Calculated properties

Calculations on Dy2GeO5 (space group C2/c) with r²SCAN yield an electron mass (at 16° from the normal to the bc plane) of 0.42 m_e, an electron mass (along b) of 0.46 m_e and an electron mass (at 16° from c) of 0.49 m_e. Calculations on Sr2YMnS5 (space group Cmc21) with r²SCAN yield an electron mass (along c) of 1.9 m_e, an electron mass (along a) of 2.8 m_e and an electron mass (along b) of 6.7 m_e. Calculations on LiSbO3 (space group Pnna) with r²SCAN yield an electron mass (along c) of 0.39 m_e, an electron mass (along a) of 0.42 m_e and an electron mass (along b) of 0.56 m_e. With r2SCAN+U, we obtain for SrCoTaO5 (space group C2/c) an electron mass (at 13° from [10−1]) of 9.2 m_e and an electron mass (at 6° from [101]) of 16 m_e. With r²SCAN, we obtain for BaSr2Ge3O9 (space group P-1) an electron mass (at 9° from [1−1−1]) of 0.43 m_e, an electron mass (at 20° from [1−11]) of 0.44 m_e and an electron mass (at 18° from [110]) of 0.46 m_e. Calculations on RbBePuSe3 (space group P21/m) with r2SCAN+rVV10 yield an electron mass (along b) of 7.8 m_e. Calculations on WF5 (space group C2/c) with r2SCAN+U+rVV10 yield an electron mass (along c) of 1.7 m_e. With r2SCAN+rVV10, we obtain for Rb2PdWS4 (space group Fddd) an electron mass (along b) of 1.6 m_e, an electron mass (along a) of 2.5 m_e and an electron mass (along c) of 3.5 m_e. Calculations on LiY2AgTe4 (space group P2/m) with r2SCAN+rVV10 yield an electron mass (at 18° from a) of 0.48 m_e, an electron mass (along b) of 0.55 m_e and an electron mass (at 18° from the normal to the ab plane) of 0.62 m_e. Calculations on C14H10CdN6O6 (space group C2/c) with r2SCAN+rVV10 yield an electron mass (along b) of 10 m_e and an electron mass (at 2° from a) of 11 m_e. Calculations on C16H14N4OS (space group P-1) with r2SCAN+rVV10 yield an electron mass (at 20° from [110]) of 8.1 m_e and an electron mass (at 3° from [1−10]) of 18 m_e. With r²SCAN, we obtain for RaCe2CoS5 (space group I4/mcm) an electron mass (in the ab plane) of 4.2 m_e and an electron mass (along c) of 2.4 m_e. Calculations on Pr2SmN3 (space group P-3m1) with r²SCAN yield an electron mass (in the ab plane) of 0.12 m_e and an electron mass (along c) of 0.11 m_e. With r2SCAN+rVV10, we obtain for AgPSe3F6 (space group C2/m) an electron mass (along b) of 1.6 m_e, an electron mass (at 12° from [101]) of 1.8 m_e and an electron mass (at 19° from [10−1]) of 4.7 m_e. Calculations on La7FeBr12 (space group R-3) with r2SCAN+rVV10 yield an electron mass (in the ab plane) of 3.2 m_e and an electron mass (along c) of 10 m_e. With r2SCAN+rVV10, we obtain for Cs2ZnS2 (space group Ibam) an electron mass (along c) of 0.28 m_e, an electron mass (along a) of 0.30 m_e and an electron mass (along b) of 0.31 m_e. Calculations on AgBF4 (space group Pnma) with r²SCAN yield an electron mass (along b) of 0.62 m_e, an electron mass (along a) of 0.62 m_e and an electron mass (along c) of 0.63 m_e. With r2SCAN+rVV10, we obtain for Sr5Sn2P6 (space group Pbam) an electron mass (along c) of 0.13 m_e, an electron mass (along b) of 0.15 m_e and an electron mass (along a) of 0.49 m_e. Calculations on Cs2TlBr5 (space group Pnma) with r2SCAN+rVV10 yield an electron mass (along b) of 0.28 m_e, an electron mass (along c) of 0.85 m_e and an electron mass (along a) of 1.2 m_e. Calculations on Sr3ScAs3 (space group Cmce) with r2SCAN+rVV10 yield an electron mass (along b) of 1.5 m_e, an electron mass (along c) of 1.5 m_e and an electron mass (along a) of 8.1 m_e. With r²SCAN, we obtain for PbTh(AsO4)2 (space group C2/m) an electron mass (at 3° from [101]) of 0.75 m_e, an electron mass (along b) of 0.76 m_e and an electron mass (along [10−1]) of 3.2 m_e. Calculations on C16H10N2OS (space group P-1) with r2SCAN+rVV10 yield an electron mass (at 6° from the normal to the bc plane) of 8.9 m_e. With r²SCAN, we obtain for RbNaTcO4 (space group I-4) an electron mass (in the ab plane) of 4.3 m_e and an electron mass (along c) of 4.3 m_e. With r2SCAN+rVV10, we obtain for C11H18N8O3 (space group Pmn21) an electron mass (along c) of 14 m_e and an electron mass (along a) of 14 m_e. With r2SCAN+rVV10, we obtain for PbGa2I2Br2 (space group C2/m) an electron mass (along b) of 0.30 m_e, an electron mass (normal to the bc plane) of 0.48 m_e and an electron mass (along c) of 1.8 m_e. Calculations on RaPb(SO4)2 (space group Pmc21) with r²SCAN yield an electron mass (along a) of 0.65 m_e, an electron mass (along c) of 0.78 m_e and an electron mass (along b) of 6.2 m_e. Calculations on KGaP2O7 (space group P21/c) with r²SCAN yield an electron mass (along b) of 0.46 m_e, an electron mass (at 10° from [10−1]) of 0.53 m_e and an electron mass (at 16° from [101]) of 0.55 m_e. With r²SCAN, we obtain for LaScGe2O7 (space group C2) an electron mass (at 16° from c) of 0.45 m_e, an electron mass (along b) of 0.56 m_e and an electron mass (at 16° from the normal to the bc plane) of 0.57 m_e. Calculations on Au(O2)F4 (space group P-1) with r2SCAN+rVV10 yield an electron mass (at 5° from [01−1]) of 1.2 m_e, an electron mass (at 19° from a) of 2.1 m_e and an electron mass (at 25° from [1−1−1]) of 18 m_e. With r²SCAN, we obtain for LiCuMg2O4 (space group C2/c) an electron mass (at 15° from a) of 0.48 m_e, an electron mass (along b) of 0.82 m_e and an electron mass (at 15° from the normal to the ab plane) of 4.3 m_e. With r²SCAN, we obtain for Ag3Cr3TiS8 (space group Cm) an electron mass (along b) of 0.55 m_e, an electron mass (at 3° from a) of 11 m_e and an electron mass (at 3° from the normal to the ab plane) of 36 m_e. With r²SCAN, we obtain for CsCaPO4 (space group P21/m) an electron mass (at 8° from the normal to the bc plane) of 0.46 m_e, an electron mass (along b) of 0.50 m_e and an electron mass (at 8° from c) of 0.60 m_e.